Calculated properties

According to r2SCAN, Sr2Ni3PtGe4 [#115] has an energy width ΔE of the hyperbolic window of 0.00 eV and an interband ε2 averaged over 800–2500 nm of 39.
According to r2SCAN, Sr2Pt3AuGa4 [P-4m2] has an energy width ΔE of the hyperbolic window of 0.00 eV and an interband ε2 averaged over 800–2500 nm of 44.